Simulation summary

Sr2ScTaO6 (#123)
functional: mBJ
remark: doubtful
conduction-band effective mass: 0.56 m_0